## ZrTaC<sub>2</sub> in R-3m
PBEsol results
density of states within about 0.2 eV of the Fermi level: 0.283 states/eV per atom
mean Fermi velocity: 7.259 10⁵ m/s

## BaPbZrNbO<sub>6</sub> in Pmm2
SevenNet-l3i5 (machine-learned potential) results
lowest optical phonon at the zone centre (negative if imaginary): -65.75 cm⁻¹